| crystal | system | method | remark | net s spin on the atom (in its PAW sphere) [electrons] | net p spin on the atom (in its PAW sphere) [electrons] | net d spin on the atom (in its PAW sphere) [electrons] |
|---|---|---|---|---|---|---|
| amorphous InGaZnO4 | Ga atom (neighbours O at 1.79, 1.83, 1.88 and 1.89 Å; nearest metal Ga at 3.08 Å; 4.19 Å from the defect) at interstitial H (charge 0; as H on metal; nearest metals Zn at 1.7 Å, Zn at 2.7 Å, Zn at 2.8 Å, Ga at 2.9 Å and Zn at 3.0 Å) | HSE06 on r²SCAN geometries | a learned potential made the glass; this form is never the stable one in HSE06 | 0.001 | 0.004 | 0.002 |